La3Ni4In4 (Immm)
functional: DFT-r2SCAN
mean Bader effective charge QB of La: 1.33 e
mean Bader effective charge QB of Ni: -0.85 e
mean Bader effective charge QB of In: -0.15 e

Ca8RhSn2 (C2/m)
functional: DFT-r2SCAN
mean Bader effective charge QB of Ca: 1.19 e
mean Bader effective charge QB of Rh: -4.05 e
mean Bader effective charge QB of Sn: -2.74 e

PaBr4F (I4/m)
functional: r²SCAN+rVV10
mean Bader effective charge QB of Pa: 2.62 e
mean Bader effective charge QB of Br: -0.47 e
mean Bader effective charge QB of F: -0.74 e

UCl₃F (C2/m, no. 12)
functional: r²SCAN+rVV10
mean Bader effective charge QB of U: 2.54 e
mean Bader effective charge QB of Cl: -0.61 e
mean Bader effective charge QB of F: -0.72 e

YNiPd (Imma)
functional: DFT-r2SCAN
mean Bader effective charge QB of Y: 1.57 e
mean Bader effective charge QB of Ni: -0.54 e
mean Bader effective charge QB of Pd: -1.04 e

CeInSiS₄ (P1̄, no. 2)
functional: r²SCAN+rVV10
mean Bader effective charge QB of Ce: 1.91 e
mean Bader effective charge QB of In: 0.76 e
mean Bader effective charge QB of Si: 2.69 e
mean Bader effective charge QB of S: -1.34 e

Co₂Ni₈Zn (C2/m, no. 12)
functional: DFT-r2SCAN
mean Bader effective charge QB of Co: 0.19 e
mean Bader effective charge QB of Ni: -0.08 e
mean Bader effective charge QB of Zn: 0.29 e

MgMn₆P₄ (P6̄m2, no. 187)
functional: DFT-r2SCAN
mean Bader effective charge QB of Mg: 1.66 e
mean Bader effective charge QB of Mn: 0.58 e
mean Bader effective charge QB of P: -1.28 e

Ca₄RhP (P4/mmm, no. 123)
functional: DFT-r2SCAN
mean Bader effective charge QB of Ca: 1.27 e
mean Bader effective charge QB of Rh: -2.84 e
mean Bader effective charge QB of P: -2.25 e

Pt₂NiAl (Fm3̄m, no. 225)
functional: DFT-r2SCAN
mean Bader effective charge QB of Pt: -1.26 e
mean Bader effective charge QB of Ni: 0.32 e
mean Bader effective charge QB of Al: 2.20 e

Ti₄Pt₂Ga₅ (P2/m, no. 10)
functional: DFT-r2SCAN
mean Bader effective charge QB of Ti: 1.28 e
mean Bader effective charge QB of Pt: -1.38 e
mean Bader effective charge QB of Ga: -0.47 e

Sr₂Pd₅Ag₁₂ (R3̄m, no. 166)
functional: DFT-r2SCAN
mean Bader effective charge QB of Sr: 1.44 e
mean Bader effective charge QB of Pd: -0.29 e
mean Bader effective charge QB of Ag: -0.12 e

BaLaAgSi3 (Fmmm)
functional: DFT-r2SCAN
mean Bader effective charge QB of Ba: 1.21 e
mean Bader effective charge QB of La: 1.47 e
mean Bader effective charge QB of Ag: -0.59 e
mean Bader effective charge QB of Si: -0.70 e

Sm(NO3)3·6H2O (P-1)
functional: r²SCAN+rVV10
mean Bader effective charge QB of N: 0.89 e
mean Bader effective charge QB of H: 0.64 e
mean Bader effective charge QB of Sm: 2.34 e
mean Bader effective charge QB of O: -0.85 e

Ca₅Sn₂ (Ibam, no. 72)
functional: DFT-r2SCAN
mean Bader effective charge QB of Ca: 1.11 e
mean Bader effective charge QB of Sn: -2.77 e

K₂NaBO₃ (C2, no. 5)
functional: DFT-r2SCAN
mean Bader effective charge QB of K: 0.83 e
mean Bader effective charge QB of Na: 0.86 e
mean Bader effective charge QB of B: 2.36 e
mean Bader effective charge QB of O: -1.63 e